Calculated properties

1. I/Cu(111) at a coverage of 4.6 atoms/nm², recoil ejection of CuI from the surface, 6.109 eV outward recoil normal to the surface applied to all of CuI including shared ligands, one trajectory, 9 Cu-Cu and 2 I-Cu bonds to the surface, Cu 2.22 Å below the highest atom, A = 0.66 nm², T = 0 K: r²SCAN molecular dynamics surface-normal KE of CuI at 22.85 fs 5.51 eV, surface-normal KE of CuI at 46 fs 4.76 eV, surface-normal KE of CuI at 65.97 fs 4.14 eV, surface-normal KE of CuI at 91.13 fs 3.42 eV, surface-normal KE of CuI at 124.14 fs 2.71 eV, surface-normal KE of CuI at 150.96 fs 2.31 eV